{"compound": "Cu2Cr3HfSe8", "space_group": "R-3m, no. 166", "method": "DFT (r2SCAN)", "mean Bader basin volume V_Bader of Cu [Å3]": 15.0, "mean Bader basin volume V_Bader of Cr [Å3]": 10.8, "mean Bader basin volume V_Bader of Hf [Å3]": 13.0, "mean Bader basin volume V_Bader of Se [Å3]": 27.1}